Calculated properties

crystal; system; theory; remark; result
decomposition of surface-bound Pt(cyclo-C(CH2)CHCHCHCH) to adsorbed Pt and adsorbed cyclo-C(CH2)CHCHCHCH on platinum (111); -; rev-vdW-DF2; "this method puts whole depositions too far uphill; an adsorbate's ring lies on the surface, and has nearly left its metal"; reaction energy for separately adsorbed reactants and products -0.10 eV
InAs (F-43m) with Hg on 1.56% of the In sites (2.8×10²⁰ cm⁻³); periodic array of neutral dopants, at the undoped r2SCAN+rVV10 lattice, no spin-orbit coupling; TASK on r2SCAN geometries; not checked against measurements; number of free holes per dopant atom 1